| Compound | Symmetry | Theory | Result |
|---|---|---|---|
| Y2Ge5 | Pmmn, no. 59 | r²SCAN | net magnetic moment 0.0 μB/atom |
| YThBeAl2Si3 | P3m1 | LDA | shear modulus 63 GPa; Young's modulus 157 GPa |